Calculated properties

[WO2F(OH)2(H2O)]- in aqueous media, distorted octahedral, S = 0 by B3LYP-D4/C-PCM with no outer waters => internuclear distance of the W–F bond 2.038 Å, shortest bond length from W to oxo 1.745 Å, longest bond length from W to oxo 1.750 Å, bond length R(W–OH) 1.963 Å, r(W–O_water) 2.478 Å
aqueous [WO2F(OH)(H2O)2], distorted octahedral, singlet by B3LYP-D4/C-PCM with no outer waters => internuclear distance of the W–F bond 1.933 Å, W–O bond length for the oxo ligand 1.733 Å, bond length R(W–OH) 1.921 Å, d_min(W–OH2) 2.318 Å, maximum W–O(water) bond length 2.351 Å